Computed values

Q: What does PBEsol (partly with r2SCAN force constants) + T-matrix and Boltzmann transport give for a germanium dopant on a zinc site (Ge_Zn) in zinc indium gallium oxide ZnInGaO₄ (space group R3m) (modeled as ordered, q = +2 defects at 1E20/cm³, no phonon scattering by electrons or holes) (remark: the same calculation in r2SCAN missed its lab check on dopants that give free carriers; the real, disordered material conducts heat much less well)?
A: The mean phonon-defect scattering rate τ⁻¹ at 0.5 THz from the mass perturbation VM alone is 6.9e-05 ns⁻¹, the mean phonon-defect scattering rate τ⁻¹ at 1 THz from the mass perturbation VM alone is 0.0012 ns⁻¹, the mean phonon-defect scattering rate τ⁻¹ at 1.5 THz from the mass perturbation VM alone is 0.0071 ns⁻¹, the mean phonon-defect scattering rate τ⁻¹ at 2 THz from the mass perturbation VM alone is 0.036 ns⁻¹, the mean phonon-defect scattering rate τ⁻¹ at 3 THz from the mass perturbation VM alone is 0.69 ns⁻¹ and the mean phonon-defect scattering rate τ⁻¹ at 4 THz from the mass perturbation VM alone is 2.2 ns⁻¹.

Q: What does rev-vdW-DF2//r2SCAN+rVV10 give for the reaction O-AlMe(OiPr)* + O → O-Al(OiPr)(CH2)* + OH (hydrogen abstraction by a radical; following O-H* + AlMe2(OiPr) → O-AlMe(OiPr)* + CH4; the grafted Al is bonded to one O and one OH of the surface) on α-cristobalite SiO2(101) with 4.9 single silanols per nm² (1.63 nm² cell) (remark: not checked against measurements; a lower path may exist)?
A: The activation energy from the adsorbed state is 0.00 eV, the transition state energy with respect to the isolated reactants is -0.20 eV, the reverse barrier from the adsorbed products is 0.26 eV and the max(Ej − Ei) over all states i and later states j of the reaction path, including the desorbed state is 0.26 eV.

Task: estimate the DD-PBE0 on HSE06 geometries result for substitutional cadmium (Cd_Si) in Si-I (charge 0, spin 1, about C3v symmetry, nucleus: Si with 4 Si at 2.31 to 2.36 Å, 2.31 Å from the atom with the most spin, mean of 3 alike) (remark: the ground state is unsure).
Answer: Voronoi spin population of the atom 0.012 electrons